Computed values

According to r2SCAN meta-GGA, Li3Ce3MnSe8 (lithium cerium manganese selenide) in R-3m has a states at the Fermi level of 1.04 per eV per atom. According to r2SCAN meta-GGA, the Rh-Pd-Ag compound RhPd8Ag2 in C2/m has a mean Bader basin volume (Rh) of 14.9 Å³, a mean Bader basin volume (Pd) of 15.4 Å³ and a mean Bader basin volume (Ag) of 15.2 Å³. According to r2SCAN meta-GGA, RaHf(PO4)2 in C2/m has a mean Bader basin volume (Ra) of 29.6 Å³, a mean Bader basin volume (Hf) of 9.8 Å³, a mean Bader basin volume (P) of 2.8 Å³ and a mean Bader basin volume (O) of 16.8 Å³. According to r2SCAN meta-GGA, Mn6Fe7 in R-3m (remark: metallic, and in good metals electrons carry most of the heat) has a bulk over shear modulus of 1.41, a longitudinal sound speed of 5.64 km/s, a transverse sound speed of 3.41 km/s, a mean sound speed of 3.77 km/s, a Debye temperature of 479 K and a minimum lattice thermal conductivity of 1.3 W/(m K). According to r2SCAN meta-GGA, the Ba-Pt-Al compound BaPtAl9 in P63/mmc has a mean Bader basin volume (Ba) of 26.1 Å³, a mean Bader basin volume (Pt) of 38.5 Å³ and a mean Bader basin volume (Al) of 16.3 Å³. According to r2SCAN+rVV10, C10H6F3LiN6 in P-1 has an electron density of states mass of 13 m_e, an effective density of conduction states at 300 K of 1.2e+21 per cm³, a distance to the next conduction band of 0.08 eV, a hole mass of 17 m_e, a hole density of states mass of 13 m_e and an effective density of valence states at 300 K of 1.2e+21 per cm³. According to r2SCAN meta-GGA, Y2Co4GaGe3 (yttrium cobalt gallium germanide) in P-4m2 has a field gradient Vzz (Y) of 2.57 ×10²¹ V/m², a field gradient's asymmetry (Y) of 0.47, a field gradient Vzz (Ga) of -5.32 ×10²¹ V/m², a field gradient's asymmetry (Ga) of 0.03, a quadrupole coupling size (Ga) of 22.0 MHz and a highest NQR line (Ga) of 11.0 MHz. At the r2SCAN+rVV10 level, Rb4GaBr7 (rubidium gallium bromide) in C2 shows a volume of 36.7 Å³ per atom. At the r2SCAN meta-GGA level, the V-W-Cr compound VWCr14 in Cmmm shows a field gradient Vzz (V) of -1.23 ×10²¹ V/m², a field gradient's asymmetry (V) of 0.67, a quadrupole coupling size (V) of 1.55 MHz, a highest NQR line (V) of 0.316 MHz, a field gradient Vzz (W) of -5.71 ×10²¹ V/m² and a field gradient's asymmetry (W) of 0.32. At the r2SCAN meta-GGA level, Y3CBi in P4/mbm shows a formation energy of -0.69 eV per atom. At the r2SCAN meta-GGA level, Ni5SnP (nickel tin phosphide) in P4/mmm shows a field gradient Vzz (Sn) of 0.15 ×10²¹ V/m², a field gradient's asymmetry (Sn) of 0.00, a field gradient Vzz (P) of 1.77 ×10²¹ V/m² and a field gradient's asymmetry (P) of 0.00. According to r2SCAN meta-GGA, BaPdCuAl5 in Imm2 has a unscreened plasma energy of free electrons of 4.95 eV, a least unscreened plasma energy over polarisations of 4.35 eV, a lowest plasmon of 12.70 eV, a sunlight absorbed by an opaque piece of 39 %, a daylight through a 10 nm film of 19 % and a width of hyperbolic range of 0.00 eV. According to r2SCAN meta-GGA, ZrSnSb in P4/nmm has a mean Bader charge (Zr) of 1.43 e, a mean Bader charge (Sn) of -0.50 e and a mean Bader charge (Sb) of -0.93 e. According to r2SCAN meta-GGA, Y2Zn17 in R-3m has an electrons per atom (filled shells, Y 4d) of 3.1, a band centre from the Fermi level (filled shells, Y 4d) of -2.12 eV, an electrons per atom (filled shells, Zn 3d) of 10 and a band centre from the Fermi level (filled shells, Zn 3d) of -7.79 eV. According to r2SCAN meta-GGA, Y2MnNi3Ga4 in P-4m2 has a calculated band gap of 0.00 eV. According to r2SCAN meta-GGA, RhGe2 in C2/m has a unscreened plasma energy of free electrons of 3.79 eV, a least unscreened plasma energy over polarisations of 2.74 eV, a lowest plasmon of 19.32 eV, a sunlight absorbed by an opaque piece of 47 %, a daylight through a 10 nm film of 18 % and a width of hyperbolic range of 0.03 eV. According to r2SCAN+rVV10, NdSb2 (neodymium antimonide) in Cmce has an elastic constant (C11) of 146 GPa, an elastic constant (C12) of 24.6 GPa, an elastic constant (C13) of 33.4 GPa, an elastic constant (C22) of 155 GPa, an elastic constant (C23) of 36.4 GPa and an elastic constant (C33) of 89.8 GPa. According to r2SCAN meta-GGA, InAsO4·H2O in P-1 has a mean Bader charge (In) of 2.10 e, a mean Bader charge (H) of 0.65 e, a mean Bader charge (As) of 2.85 e and a mean Bader charge (O) of -1.25 e. According to r2SCAN+rVV10, BaMgCdCl6 (barium magnesium cadmium chloride) in P-31c has a quadrupole coupling size (Mg) of 0.346 MHz, a highest NQR line (Mg) of 0.104 MHz, a field gradient Vzz (Cd) of 0.68 ×10²¹ V/m², a field gradient's asymmetry (Cd) of 0.00, a field gradient Vzz (Cl) of -6.17 ×10²¹ V/m² and a field gradient's asymmetry (Cl) of 0.42. According to r2SCAN meta-GGA, Cr4GaGeN2 in P-6m2 has a mean Bader basin volume (Cr) of 9.7 Å³, a mean Bader basin volume (Ga) of 17.4 Å³, a mean Bader basin volume (Ge) of 17.4 Å³ and a mean Bader basin volume (N) of 10.0 Å³. At the r2SCAN+U+rVV10 shifted to the HSE06 gap level, KHg2FeCl8 in P-1 shows a refractive index at 589 nm (at 22° from b) of 1.95, a refractive index at 589 nm (at 29° from a) of 2.02 and a refractive index at 589 nm (at 29° from c) of 2.12. At the r2SCAN + spin-orbit coupling level, C30H24N4 in P-1 shows a valence spin splitting of 0.00 meV, a valence spin splitting coefficient α of 0.00 eV Å, a conduction spin splitting of 0.00 meV and a conduction spin splitting coefficient α of 0.00 eV Å. According to r2SCAN meta-GGA, Au3Sb in Pm-3m has a states at the Fermi level per eV per atom of its element (Au 5d) of 0.081, a states at the Fermi level per eV per atom of its element (Sb 5s) of 0.053 and a states at the Fermi level per eV per atom of its element (Sb 5p) of 0.48. At the r2SCAN meta-GGA level, Ba2SrTaO6 (barium strontium tantalum oxide) in P21/c shows a calculated band gap with spin-orbit coupling of 0.00 eV.